With HSE06, we obtain for chromium at the titanium position in rutile TiO₂ (No. 136) (charge 0, spin 1, about C2 symmetry, nucleus: Cr with 6 O at 1.76 to 2.08 Å, part of the defect and with the most spin) (remark: transition-metal guests' couplings missed their lab check; the orbital term is left out, and may be large) a ⁵³Cr principal hyperfine coupling constant (smallest in magnitude) of 9.95 MHz, a middle ⁵³Cr hyperfine tensor eigenvalue (ordered by absolute value) of 35.6 MHz, a largest-magnitude principal value of the ⁵³Cr hyperfine tensor of 41.5 MHz and a core-polarization correction to the Fermi-contact hyperfine coupling of chromium-53 of 58.4 MHz.